r2SCAN gives ScCo on top of O-terminated diamond(110) a γ_int of -3.85 J/m2.

r2SCAN gives TiH2 on Ge(110) a γ_int of 1.03 J/m2.

r2SCAN gives ScGa on BP(001) a γ_int of 0.43 J/m2.

r2SCAN gives CaMg₂ on top of GaN(0001̄) a γ_int of 0.63 J/m2.

r2SCAN predicts that TaRu on top of O-terminated diamond(100) has a γ_int of -2.52 J/m2.

r2SCAN gives LaGe on top of Si(111) a γ_int of 0.24 J/m2.

r2SCAN predicts that TaNi₃ on top of β-Ga₂O₃(100) has a γ_int of 1.77 J/m2.

r2SCAN predicts that YPb₂ on top of β-Ga₂O₃(001) has a γ_int of -2.61 J/m2.

r2SCAN gives HfNi₂Ga on top of ZnTe(001) a γ_int of 0.69 J/m2.

r2SCAN gives Zr₂Si on top of c-BN(001) a γ_int of 3.19 J/m2.

r2SCAN gives Y3Si5 on Si(111), with segregated Zr a γ_int of -0.28 J/m2.

r2SCAN gives V₃Sb on top of 3C-SiC(100) a γ_int of 2.40 J/m2.